We ran DFT (LDA) on hcp Al in P63/mmc (started as hcp) and found that its density of states N(E) averaged over approximately E_F ± 0.2 eV is 0.420 states/eV per atom, its average Fermi velocity is 14.71 10⁵ m/s, its Hill shear modulus is 21.66 GPa, its Hill-averaged Young's modulus is 59.65 GPa, its single-crystal elastic constant C11 is 122.2 GPa and its single-crystal elastic constant C12 is 63.02 GPa. In experiments on Al (Fm-3m), the Young's modulus is 70 GPa (bulk). In experiments on Al (fcc, Fm-3m), the shear modulus is 26.2 GPa.
We ran LAK on ThBi2 in P4/nmm (remark: doubtful) and found that its density of states N(E) averaged over approximately E_F ± 0.2 eV is 0.384 states/eV per atom.
When Pd5CaSe in P4/mmm is calculated with DFT (LDA), the density of states N(E) averaged over approximately E_F ± 0.2 eV is 0.353 states/eV per atom.
We ran DFT-PBE on TiNbVN3 in P3m1 (+0.8% equibiaxial strain in (11-20)) and found that its density of states N(E) averaged over approximately E_F ± 0.2 eV is 0.464 states/eV per atom, its E_strain is 2.638 meV per atom and its mean in-plane stress σ_∥ (positive = tensile) is 5.433 GPa.
When RhCu in Cmmm is calculated with DFT-PBEsol, the density of states N(E) averaged over approximately E_F ± 0.2 eV is 1.228 states/eV per atom and the average Fermi velocity is 3.609 10⁵ m/s.
When InBSF4 in F-43m is calculated with DFT (LDA) (remark: doubtful), the density of states N(E) averaged over approximately E_F ± 0.2 eV is 0.082 states/eV per atom.
When Sn3Ge4C in P3m1 is calculated with DFT (r2SCAN) (remark: doubtful), the density of states N(E) averaged over approximately E_F ± 0.2 eV is 0.081 states/eV per atom.
When ZrMoCN in P-3m1 (+3% equibiaxial strain in (0001)) is calculated with DFT (r2SCAN), the density of states N(E) averaged over approximately E_F ± 0.2 eV is 0.541 states/eV per atom.
We ran rSCAN on YC6 in Pm-3m and found that its density of states N(E) averaged over approximately E_F ± 0.2 eV is 0.283 states/eV per atom.
We ran DFT (r2SCAN) on NbN in Fm-3m and found that its density of states N(E) averaged over approximately E_F ± 0.2 eV is 0.478 states/eV per atom and its average Fermi velocity is 8.497 10⁵ m/s.
We ran DFT-PBE on TaNbB2 in Amm2 (+3% uniaxial strain along [100], other dimensions held) and found that its density of states N(E) averaged over approximately E_F ± 0.2 eV is 0.226 states/eV per atom, its E_strain is 16.00 meV per atom and its σ (uniaxial, tension positive) is 14.68 GPa.
We ran DFT-PBE on anti-ThCr2Si2-type La2BiO2 (remark: doubtful) and found that its density of states N(E) averaged over approximately E_F ± 0.2 eV is 0.157 states/eV per atom.
When a sheet of MoTe2 (+6% uniaxial strain along the shortest lattice vector) is calculated with LDA (VWN) (remark: doubtful), the density of states N(E) averaged over approximately E_F ± 0.2 eV is 0.154 states/eV per atom.
When WPCl in P-6m2 is calculated with rSCAN, the density of states N(E) averaged over approximately E_F ± 0.2 eV is 0.625 states/eV per atom.
When PbCdH4 in P4/mmm is calculated with AM05, the density of states N(E) averaged over approximately E_F ± 0.2 eV is 0.126 states/eV per atom.
When AuAlPCl in R3m is calculated with vdW-DF-cx, the density of states N(E) averaged over approximately E_F ± 0.2 eV is 0.248 states/eV per atom and the average Fermi velocity is 4.684 10⁵ m/s.
When NaNiSe2 in C2/c is calculated with DFT (r2SCAN), the density of states N(E) averaged over approximately E_F ± 0.2 eV is 0.619 states/eV per atom.
When AuAg2Sn3 in Cmmm is calculated with WC, the density of states N(E) averaged over approximately E_F ± 0.2 eV is 0.379 states/eV per atom.
We ran DFT-PBEsol on HfWB in P3m1 and found that its density of states N(E) averaged over approximately E_F ± 0.2 eV is 0.779 states/eV per atom and its average Fermi velocity is 3.357 10⁵ m/s.
When Si2CGe in P-4m2 is calculated with DFT (r2SCAN), the density of states N(E) averaged over approximately E_F ± 0.2 eV is 0.116 states/eV per atom.
When CdZn2PSb in P4mm is calculated with DFT (LDA), the density of states N(E) averaged over approximately E_F ± 0.2 eV is 0.329 states/eV per atom.
When ordered Pt2Ge0.5Si0.5 in P-6m2 (at 6 GPa) is calculated with DFT (r2SCAN), the density of states N(E) averaged over approximately E_F ± 0.2 eV is 0.440 states/eV per atom.
When TaPtAl2 in I4/mmm (at the lattice parameters of TaNiAl2) is calculated with DFT (LDA), the density of states N(E) averaged over approximately E_F ± 0.2 eV is 0.492 states/eV per atom and the average Fermi velocity is 4.112 10⁵ m/s.
When Ni3Cu in I4/mmm is calculated with DFT-PBE, the density of states N(E) averaged over approximately E_F ± 0.2 eV is 1.247 states/eV per atom, the average Fermi velocity is 2.112 10⁵ m/s, the spin polarisation in the vicinity of the Fermi level is -68.40 % and the maximum local spin moment is 0.557 Bohr magnetons.